Calculated properties

| formula | functional | work of separation (WoS) [J m-2] | shortest nearest-neighbour distance across the interface [angstrom] | interfacial dipole shift [eV] |
|---|---|---|---|---|
| Pnma TlAgTe(001) on P-3m1 HfS2(0001) | r²SCAN+rVV10 | 0.28 | 3.20 | -0.93 |